Calculated properties

Crystal, Space group, Functional, Remark, Result
TlInCl2, Fm-3m, r²SCAN+rVV10, -, crystal density 5.98 g/cm^3; signed distance to the hull of all other phases (positive above) 50 meV per atom; cohesive energy (E_coh) 2.99 eV per atom
hexagonal NaMgAs, P63mc, r²SCAN+rVV10, without LO-TO splitting, highest phonon wavenumber at q = 0 (without LO–TO splitting) 275 cm^-1
tetragonal Mg7Pd3, P4/mbm, r²SCAN, -, crystal density 4.25 g/cm^3; cohesive energy (E_coh) 2.84 eV per atom; electronic density of states at the Fermi level N(EF) 0.373 per eV per atom
tetragonal sodium azide, I4/mcm, r²SCAN, without LO-TO splitting, highest phonon wavenumber at q = 0 (without LO–TO splitting) 2149 cm^-1